Ir$_{2}$Pt$_{2}$B in P3m1, trigonal | time-dependent LDA | main peak of electron energy loss by TDDFT 32.3 eV
K$_{3}$Ba$_{5}$Cu$_{10}$Te$_{16}$ in P4mm, tetragonal, wavelength: 555, thickness: 200 | r2SCAN meta-GGA | redness a* -3 | yellowness b* -10 | chroma C* 10 | share of sunlight that a flat surface absorbs 58 % | transmittance of daylight through a film 200 nm thick 4 % | width of the hyperbolic range of photon energy 1.30 eV
NaSbBr2F2 in P-1 | r2SCAN meta-GGA | computed band gap 3.5 eV
LiSeH in P4$_{1}$, tetragonal | G0W0 with spin-orbit coupling | computed band gap 5.2 eV
KIrTe2 in R-3m, temperature: 300 | PET-OMat, anharmonic (SCPH), static frequency at 300 K, on a structure that the potential relaxed and DFT didn't | static frequency of the lowest optical mode at Γ at 300 K by SCPH in a learned potential 75 cm⁻¹
D022 TaAl$_{3}$ | r2SCAN meta-GGA | resistivity at 300 K of a square wire 8 nm wide in r2SCAN 75.7 μΩ cm
Pd$_{3}$HgPbS$_{2}$ in R-3m, rhombohedral | DFT (PBEsol) | resistivity at 300 K 37 μΩ cm
Al2GeAs2 in Imm2, temperature: 300, grain: 50 | Boltzmann equation in PET-MAD, on a structure that the potential relaxed and DFT didn't | mean lattice thermal conductivity at 300 K by the Boltzmann equation in a learned potential 40.03 W/(m K) | lattice thermal conductivity in its best direction at 300 K by the Boltzmann equation in a learned potential 45.53 W/(m K) | lattice thermal conductivity in its worst direction at 300 K by the Boltzmann equation in a learned potential 33.75 W/(m K) | ratio of the best direction's lattice thermal conductivity to the worst's at 300 K by the Boltzmann equation in a learned potential 1.35 | mean lattice thermal conductivity with one isotope of each element at 300 K by the Boltzmann equation in a learned potential 41.70 W/(m K) | mean width of the phonons, as a share of their frequency, at 300 K by the Boltzmann equation in a learned potential 0.4 %
Pb$_{3}$MgTa$_{2}$O$_{9}$ in P3m1, trigonal | r2SCAN meta-GGA | density 9.60 g/cm³ | cohesive energy 5.84 eV/atom [lab value: Pb3MgTa2O9 (cubic perovskite, Pm-3m): density = 9.65 g/cm³ (single crystal)]
NaV$_{2}$S$_{4}$ in C2/m, monoclinic | DFT (PBEsol) | density 3.35 g/cm³ | states at Fermi level 0.57 per eV per atom
La$_{3}$CdCl$_{3}$ in Pm-3m, cubic | r²SCAN+rVV10 | energy of formation -1.7 eV per atom
LuOBr in P4/nmm, tetragonal | r2SCAN meta-GGA | net moment 0.0 μB per atom
AcRu$_{2}$Ge$_{2}$ in I4/mmm, tetragonal | DFT (PBEsol) | resistivity at 300 K of a square wire 8 nm wide 19.1 μΩ cm
Cu$_{2}$AgAu$_{7}$AlO$_{2}$ in R3m, rhombohedral | r²SCAN+rVV10 | density 14.68 g/cm³ | energy above competing phases 42 meV/atom | cohesive energy 4.36 eV/atom | states at Fermi level 0.20 per eV per atom
SrCaPd$_{2}$N$_{2}$ in Pmmm, orthorhombic | r²SCAN+rVV10 | volume 17 Å³ per atom
LaPdSi in P2$_{1}$3, cubic | DFT (PBEsol) | density 6.91 g/cm³ | states at Fermi level 0.56 per eV per atom